Computed values

Task: estimate the rev-vdW-DF2//r2SCAN+rVV10 result for the etch step (*Si)(*SiH)2SiH + MeOH(g) → (*Si)(*SiH)2Si(OCH3) + H2(g) (MeOH replacing H) on Si(110), with one H on each top Si atom (1.25 nm² cell) (remark: not checked against measurements).
Answer: reactant adsorption energy (negative if bound) -0.21 eV, E(separated products) − E(separated reactants) -0.73 eV, ΔE_rxn from isolated reactants to adsorbed products (before desorption) -0.78 eV and desorption energy of the gas-phase product 0.05 eV

Task: estimate the rev-vdW-DF2//r2SCAN+rVV10 result for the ligand transfer F* + Hacac → acac* + HF, which hands acac to a top Si atom (originally bonded to 3 O and 1 F) on amorphous SiO2 with 4.1 F/nm² (cell area 1.45 nm²) (remark: not checked against measurements; one patch of a glass that a learned potential made).
Answer: adsorption energy before reaction (negative if bound) -0.57 eV, E_rxn, isolated reactants to isolated products 0.55 eV, energy of reaction from the isolated reactants to the adsorbed products, without desorption 0.34 eV and E_des of the gaseous product 0.20 eV